Q: What does G₀W₀@r2SCAN give for Ba₆Y₂Al₄O₁₅ (space group No. 13)?
A: The calculated excess of the least direct gap over the band gap by G0W0, before the exciton is 0.00 eV.

Task: estimate the HSE06 result for CdGeO₃ ilmenite (space group No. 148).
Answer: calculated least direct gap 3.52 eV and calculated band gap with spin-orbit coupling 3.36 eV

Task: estimate the r2SCAN+rVV10 result for La3PN5 (space group I4/mcm).
Answer: density 6.68 g/cm³, energy above competing phases -43 meV/atom, cohesive energy 5.94 eV/atom and states at Fermi level 0.32 per eV per atom

Task: estimate the r2SCAN result for a (011)-oriented ZrMnSi₂ surface (space group No. 55).
Answer: work function 3.80 eV

Task: estimate the derived from the RPA on the spins' coupling (on r2SCAN+U's orbitals) result for K₂FeO₄ (space group No. 62).
Answer: lead of the best antiparallel order over parallel spins by the RPA 5 meV per magnetic atom

Task: estimate the r2SCAN+rVV10 result for a (121) slab of calcio-olivine (Ca₂SiO₄).
Answer: surface energy 1.33 J/m²

Q: What does AFQMC on the volume (with the RPA's size correction) give for NaAsF₆ (space group No. 225)?
A: The volume by AFQMC is 15.77 Å³ per atom and the correction by AFQMC to the volume is -1.8 %.

Task: estimate the r2SCAN result for rock-salt CaTe (space group No. 225).
Answer: net moment 0.00 μB per atom

Task: estimate the r2SCAN+U result for Mn(NO3)2 (space group Pa-3).
Answer: density 2.64 g/cm³ and energy above competing phases -4 meV/atom
As measured, Mn(NO3)2 (phase not stated) has a density of 2.2 g/cm³.

Task: estimate the the RPA on the volume (on r2SCAN's orbitals) result for ThB₂C (space group No. 166).
Answer: volume by the RPA 12.28 Å³ per atom

Q: What does r2SCAN give for W₃B₂ (space group No. 127)?
A: The density is 16.60 g/cm³, the energy above competing phases is 33 meV/atom, the cohesive energy is 7.53 eV/atom and the states at Fermi level is 0.40 per eV per atom.

Task: estimate the Boltzmann equation in r2SCAN+rVV10 result for Ba₂IrO₅ (space group No. 62) (temperature: 300).
Answer: mean width of the phonons, as a share of their frequency, at 300 K by the Boltzmann equation in r2SCAN 2.51 % and share of the lattice thermal conductivity that is tunnelling between modes at 300 K by the Boltzmann equation in r2SCAN 13.66 %